First-principles data

PET-OMat corrected by r2SCAN, by classical dynamics run on orthorhombic PrBO3 (praseodymium borate) [No. 62], temperature: 1600 finished: mean linear thermal expansion from 300 K to 1600 K in dynamics under a potential corrected by DFT = 16.2 10⁻⁶/K